First-principles data

α-cristobalite SiO2(101) with 4.9 single silanols per nm², C atom (in C12H14Y; bonded to 3 H and C; one of 2 alike) of the adsorbed product of the step O-H* + Y(MeCp)3 → O-Y(MeCp)2* + MeCpH, coverage 0.61 per nm² by HSE06 ΔSCF on r²SCAN+rVV10 geometries (remark: not checked against measurements; the product may have lower forms) → core-level C 1s binding-energy shift (relative to C bonded to 3 H and C in gaseous Y(MeCp)3) -0.53 eV